First-principles data

With r2SCAN, we obtain for B on Ga's site next to O on N's site in wurtzite GaN in P63mc (charge +1, Cs symmetry, local vibrational mode: the 3rd highest of 10, mostly of atoms other than the defect's B and O) a fractional contribution to the kinetic energy of the mode from one nitrogen atom located 1.54 Å from the defect boron of 0.33, a KE(N)/KE(mode) for N at 1.53 Å from defect B (higher ratio of 2 such atoms) of 0.30 and a proportion of the vibrational mode's kinetic energy carried by an N neighbour 1.53 Å away from the B of the defect (lesser share of 2 such neighbours) of 0.30.
Calculations on the beryllium-phosphorus pair (Be$_\text{In}$–P$_\text{In}$) in zinc-blende indium monophosphide (charge +1, Cs symmetry, local vibrational mode: the 2nd highest of 14 found about its light atoms) with r2SCAN (remark: further local modes may be missing; the cell may be too small) yield a proportion of the vibrational mode's kinetic energy localised on the beryllium of the defect of 0.80, a mode KE fraction on one P at 2.22 Å from defect Be (higher of 2 values) of 0.06, a fraction of the mode's kinetic energy on a P atom 2.22 Å from the defect's Be atom (smaller fraction of 2 such atoms) of 0.06, a fraction of the mode's kinetic energy on a P atom 2.29 Å from the defect's Be atom of 0.05 and a vibration angle of the defect's Be atom from a ⟨100⟩ direction of 18 deg.